the Ir_Al defect 2.2 Å beneath the Al/Rh-terminated (110) surface of RhAl was studied in rev-vdW-DF2, where its height of Ir above the clean surface's top atoms equals -2.11 Å, its displacement of Ir from the lattice site equals 0.07 Å, its distance from Ir to the nearest Rh equals 2.58 Å, its distance from Ir to the nearest Al equals 2.90 Å, its Bader charge of Ir equals -0.51 e and its largest displacement of a host atom equals 0.14 Å.